compound & system & method & remark & potential energy (relative to the slab at rest and the projectile far away) [eV] \\
\hline
clean W(100) & one impact of a neutral 25 eV He atom, incident along the normal, on a line that passes 0.70 Å from W at the top and 1.57 Å from W 1.5 Å below the top, slab at 0 K, at the moment of the greatest force on the projectile & PBEsol on r2SCAN geometries & not checked against measurements; one trajectory, not a mean & 14.63 \\
clean Pt(111) & one impact of a neutral 6.8 eV Xe atom, at peak projectile force in an impact at 30° to the surface normal on a slab at 0 K, incoming line at perpendicular distances of 1.27 and 1.59 Å from two uppermost Pt atoms & DFT (r2SCAN) & not checked against measurements; one trajectory, not a mean & 3.49 \\
Si(100)-(2×1), with one F on each dimer atom & one impact of a neutral 25 eV Ar atom, incident along the normal, aimed at a point 0.1 Å from the highest Si atom, on a line that passes 0.59 Å from F 1.5 Å above the top and 0.10 Å from Si at the top, slab at 0 K, at the moment of the greatest force on the projectile & DFT (r2SCAN) & not checked against measurements; one trajectory, not a mean & 8.53 \\